YbBi2O4Cl [P4/mmm, tetragonal], neutral Vac_{Yb}, simulation box of 32 atoms by DFT-r2SCAN → mean radial displacement of the defect's first coordination shell (positive outward) 0.061 Å, maximum host-atom displacement 0.062 Å
BaMgSi [Pnma, orthorhombic], neutral Vac_{Si}, simulation box of 24 atoms by DFT-r2SCAN → mean radial displacement of the defect's first coordination shell (positive outward) 0.161 Å, maximum host-atom displacement 0.230 Å
Lu2TiO5 [C2/c, monoclinic], neutral Vac_{O} (site 2 of 3), simulation box of 32 atoms by DFT-r2SCAN → mean radial displacement of the defect's first coordination shell (positive outward) 0.005 Å, maximum host-atom displacement 0.149 Å
Ag2Cu3 [P42/m, tetragonal], neutral Vac_{Cu} (next to 4 Ag and 8 Cu), simulation box of 30 atoms by DFT-r2SCAN → mean radial displacement of the defect's first coordination shell (positive outward) -0.012 Å, maximum host-atom displacement 0.162 Å
double perovskite Sr2InSbO6, neutral In_{Sb}, simulation box of 40 atoms by DFT-r2SCAN → mean radial displacement of the defect's first coordination shell (positive outward) 0.112 Å, maximum host-atom displacement 0.119 Å
Ta2RuPt [I4/mmm, tetragonal], neutral Vac_{Ta}, simulation box of 32 atoms by DFT-r2SCAN → mean radial displacement of the defect's first coordination shell (positive outward) -0.084 Å, maximum host-atom displacement 0.270 Å
Ga7AlN6P2 [P3m1], neutral P vacancy (next to 4 Ga), 48-atom cell by DFT-r2SCAN → mean radial displacement of the defect's first coordination shell (positive outward) -0.318 Å, maximum host-atom displacement 0.377 Å
NbMo3C2N2 [P-6m2, hexagonal], neutral C_{N}, simulation box of 32 atoms by DFT-r2SCAN → mean radial displacement of the defect's first coordination shell (positive outward) -0.008 Å, maximum host-atom displacement 0.021 Å
Cs4HF3 [Pm-3m, cubic], neutral Vac_{Cs} (next to 6 F), simulation box of 32 atoms by DFT-r2SCAN → mean radial displacement of the defect's first coordination shell (positive outward) 0.167 Å, maximum host-atom displacement 0.167 Å
YAg7Al5 [C2, monoclinic], neutral Ag_{Al} (site 1 of 3), simulation box of 26 atoms by DFT-r2SCAN → mean radial displacement of the defect's first coordination shell (positive outward) 0.037 Å, maximum host-atom displacement 0.117 Å
Ta5W4Pd [P4/mmm, tetragonal], neutral Ta_{W} (8-fold site), simulation box of 40 atoms by DFT-r2SCAN → mean radial displacement of the defect's first coordination shell (positive outward) 0.027 Å, maximum host-atom displacement 0.027 Å
Ca2AgN [Cmcm, orthorhombic], neutral Vac_{N}, simulation box of 32 atoms by DFT-r2SCAN → mean radial displacement of the defect's first coordination shell (positive outward) 0.194 Å, maximum host-atom displacement 0.456 Å
Y2RhPd [P4/mmm, tetragonal], neutral Vac_{Pd}, simulation box of 32 atoms by DFT-r2SCAN → mean radial displacement of the defect's first coordination shell (positive outward) -0.007 Å, maximum host-atom displacement 0.015 Å
Mg8Au3Bi2 [Cmmm, orthorhombic], neutral Vac_{Au} (12-fold site), simulation box of 26 atoms by DFT-r2SCAN → mean radial displacement of the defect's first coordination shell (positive outward) -0.016 Å, maximum host-atom displacement 0.125 Å
Y2AgZn4Al3 [P-4m2], neutral Zn vacancy (site 2 of 3), 30-atom cell by DFT-r2SCAN → mean radial displacement of the defect's first coordination shell (positive outward) -0.560 Å, maximum host-atom displacement 0.562 Å
YMnCo4 [F-43m, cubic], neutral Co_{Y}, simulation box of 24 atoms by DFT-r2SCAN → mean radial displacement of the defect's first coordination shell (positive outward) -0.123 Å, maximum host-atom displacement 0.293 Å
PdNiAuIn2 [P3m1, trigonal], neutral Ni_{Pd} (next to 4 Au, 4 In and 3 Pd), simulation box of 30 atoms by DFT-r2SCAN → mean radial displacement of the defect's first coordination shell (positive outward) -0.052 Å, maximum host-atom displacement 0.096 Å
Ti4N [Cmmm, orthorhombic], neutral Vac_{Ti} (14-fold site), simulation box of 30 atoms by DFT-r2SCAN → mean radial displacement of the defect's first coordination shell (positive outward) 0.169 Å, maximum host-atom displacement 0.169 Å
Y2SnN [R-3m, rhombohedral], neutral Vac_{N}, simulation box of 28 atoms by DFT-r2SCAN → mean radial displacement of the defect's first coordination shell (positive outward) 0.101 Å, maximum host-atom displacement 0.104 Å
MgScAu2 [P63/mmc, hexagonal], neutral Mg_{Sc}, simulation box of 32 atoms by DFT-r2SCAN → mean radial displacement of the defect's first coordination shell (positive outward) 0.016 Å, maximum host-atom displacement 0.028 Å
LiCa2NTe [P4/mmm], neutral Te vacancy, 30-atom cell by DFT-r2SCAN → mean radial displacement of the defect's first coordination shell (positive outward) -0.034 Å, maximum host-atom displacement 0.061 Å
CrRhNi2 [F222, orthorhombic], neutral Vac_{Ni} (site 2 of 2), simulation box of 32 atoms by DFT-r2SCAN (remark: doubtful) → mean radial displacement of the defect's first coordination shell (positive outward) -0.016 Å, maximum host-atom displacement 0.045 Å
BaSr2Ca4 [P3m1], neutral Ba-on-Ca antisite (next to 3 Ba, 6 Ca and 3 Sr), 28-atom cell by DFT-r2SCAN (remark: doubtful: the cell, or its vacuum, may be too small for this result) → mean radial displacement of the defect's first coordination shell (positive outward) 0.033 Å
Ba7Al4Ge9 [Fmm2, orthorhombic], neutral Vac_{Ba} (13-fold site), simulation box of 40 atoms by DFT-r2SCAN → mean radial displacement of the defect's first coordination shell (positive outward) -0.011 Å, maximum host-atom displacement 0.230 Å
antifluorite Li2S, neutral Vac_{S}, simulation box of 48 atoms by DFT-r2SCAN → mean radial displacement of the defect's first coordination shell (positive outward) -0.012 Å, maximum host-atom displacement 0.013 Å
TiPtNiZn [I-4m2, tetragonal], neutral Vac_{Zn}, simulation box of 32 atoms by DFT-r2SCAN → mean radial displacement of the defect's first coordination shell (positive outward) -0.045 Å, maximum host-atom displacement 0.133 Å
IrCoCu2Al6 [P3m1], neutral Co-on-Al antisite (next to 6 Al, 3 Co and 3 Cu), 40-atom cell by DFT-r2SCAN → mean radial displacement of the defect's first coordination shell (positive outward) -0.029 Å, maximum host-atom displacement 0.057 Å
Ti2Ir [I4/mmm, tetragonal], neutral Vac_{Ti}, simulation box of 27 atoms by DFT-r2SCAN → mean radial displacement of the defect's first coordination shell (positive outward) 0.002 Å, maximum host-atom displacement 0.099 Å
Sc8Bi3AsTe4 [R-3m, rhombohedral], neutral Vac_{Bi}, simulation box of 32 atoms by DFT-r2SCAN → mean radial displacement of the defect's first coordination shell (positive outward) -0.086 Å, maximum host-atom displacement 0.102 Å
LaZrNi2Ge2 [P-3m1, trigonal], neutral Ni_{La}, simulation box of 24 atoms by DFT-r2SCAN → mean radial displacement of the defect's first coordination shell (positive outward) -0.006 Å, maximum host-atom displacement 0.105 Å
YSc3Al3N7 [Cm, monoclinic], neutral Vac_{N} (site 4 of 7), simulation box of 42 atoms by DFT-r2SCAN → mean radial displacement of the defect's first coordination shell (positive outward) 0.067 Å, maximum host-atom displacement 0.114 Å
HgZnSSe [Pm, monoclinic], neutral Vac_{S} (next to 3 Hg and 1 Zn), simulation box of 32 atoms by DFT-HSE06 → mean radial displacement of the defect's first coordination shell (positive outward) -0.288 Å, maximum host-atom displacement 0.764 Å